Crystal & Space group & Case & Theory & Remark & Result \\
\hline
CsLaMgTe3 (cesium lanthanum magnesium telluride) & Cmcm & (010) surface plane & band alignment in G0W0 (on r2SCAN's bands) & - & G₀W₀ ionization energy (IE) of the lowest-energy facet 4.44 eV; EA (G0W0) 1.35 eV \\
Tl2ReTc3O16 & P-1 & (100) surface & band alignment in G0W0 (on r2SCAN's bands) & - & G₀W₀ ionization energy (IE) of the lowest-energy facet 9.65 eV; EA (G0W0) 5.73 eV \\
Sr3GeSi2O9 & C2/c & (10-1) surface & band alignment in G0W0 (on r2SCAN's bands) & - & G₀W₀ ionization energy (IE) of the lowest-energy facet 9.15 eV; G0W0 electron affinity of the most stable surface 1.80 eV \\
LiBa3TeF5 (104) & P4/nmm & - & G0W0@r2SCAN, with the vacuum from r2SCAN & - & G₀W₀ ionization energy (IE) of the lowest-energy facet 5.28 eV; EA (G0W0) 0.67 eV \\
palmierite-type Ba3Nb2O8 (10-11) & - & - & band alignment in G0W0 (on r2SCAN's bands) & about 1.4 eV more on a face of like energy & G₀W₀ ionization energy (IE) of the lowest-energy facet 6.27 eV; G0W0 electron affinity of the most stable surface -0.49 eV \\
LuYO3 (lutetium yttrium oxide) & P63/mmc & (10-12) surface plane & band alignment in G0W0 (on r2SCAN's bands) & about 1.7 eV less on a face of like energy; a learned potential puts a cut that couldn't be used 0.26 J/m² lower & G₀W₀ ionization energy (IE) of the lowest-energy facet 7.33 eV; G0W0 electron affinity of the most stable surface 2.00 eV \\
KGaHf2O6 (potassium gallium hafnium oxide) & Cmcm & (010) surface plane & band alignment in G0W0 (on r2SCAN's bands) & - & G₀W₀ ionization energy (IE) of the lowest-energy facet 6.58 eV; G0W0 electron affinity of the most stable surface 0.24 eV \\
Ca2Y2HfSi3O13 (010) & P-1 & - & band alignment in G0W0 (on r2SCAN's bands) & - & G₀W₀ ionization energy (IE) of the lowest-energy facet 7.44 eV; G0W0 electron affinity of the most stable surface -0.27 eV \\